Simulation summary

When the reaction PH3 → PH2* + H* (with the H going to the surface's O, opening one of the surface's Si-O bonds) on a-SiO2 with a surface OH coverage of 4.1 per nm² (1.45 nm² cell) is calculated with r2SCAN+rVV10 (remark: one patch of a glass that a learned potential made; the slab has a lower form), the length of the new H-O bond in the product is 0.96 Å and the length of the new P-Si bond in the product is 2.23 Å.